Simulation summary

Crystal, Symmetry, System, Functional, Remark, Result
Ge9Sn2Si, Cm, -, PBEsol+SOC, doubtful: it includes the strain energy of another functional's geometry, alloy formation enthalpy from the Cm parent compounds Ge3Si and Ge3Sn 4.972 meV per atom
SnSiS4, #115, "Br_S defect (next to 2 Si), sublattice concentration 1/16", DFT (LDA), doubtful, net spin magnetization integrated over the cell 0.323 μB; max. atomic spin moment ms 0.044 μB
HfTiN, Cmmm, "(100) surface, 10.4 Å film", revPBE, -, work function Φ 2.86 eV
MgCdZn2O4, Amm2, -, PBE+D3(BJ), -, "computed direct gap Eg,dir 0.742 eV"
ZrTiSe2Te2, #6, "freestanding sheet, 1-layer-thick film", DFT (LDA), -, work function Φ 5.16 eV
MgCd4Se5, I-4m2, "(100) surface, 4.3 Å film", PBE+D3(BJ), -, computed energy gap 2.31 eV
GeSi2, #156, "Ga_Si defect (next to 3 Ge and 1 Si), sublattice concentration 1/16", DFT-PBEsol, -, unit-cell edge length a 3.893 Å; lattice constant c 9.574 Å; average of the 4 shortest interatomic distances from the doping site 2.413 Å; relative variation of the volume per atom 0.508 %
SnO2, Cmmm, "Ti substituting for Sn (site 2 of 2), under -2.4% of biaxial strain in the (110) plane, 1 in 8", SevenNet-0+D3(BJ) (machine-learned potential), -, ΔE_sub -3.84 eV
BaCuCoAs2, #119, -, DFT-PBE, -, unit-cell edge length a 4.129 Å; lattice constant c 12.19 Å; theoretical density 6.548 g/cm^3; nearest-neighbor distance averaged over all atoms 2.611 Å; smallest interatomic separation 2.405 Å
Zr2HfSiO8, #35, "V_O⁰ defect (site 2 of 4), 24-atom simulation cell", DFT-HSE06, -, computed widest DOS gap near the Fermi level EF 1.944 eV; computed HOMO-LUMO gap 0.980 eV
(11-20)-oriented WC-type niobium nitride surface, -, film thickness 7.3 Å, DFT (LDA), -, surface energy γ 3.39 J/m^2
Cd3TeSSe, #8, -, SevenNet-l3i5 (machine-learned potential), -, bulk modulus 43 GPa
ZnSnBr6, R3, -, PBE+D3(BJ), doubtful, harmonic mean of the directional hole effective masses 1.184 m_e
H2NiO2, P-3m1, "sheet, 1 layer", PW91, -, CBM depth below vacuum 1.56 eV
CuPt-ordered In2AsSb, R3m, "Te substituting for Sb, 1 in 7", DFT-PBEsol, -, ΔE_sub -0.12 eV
(11-20)-oriented Sn3SiGeC3 surface, #160, film thickness 3.6 Å, revTPSS, -, ionization energy 4.34 eV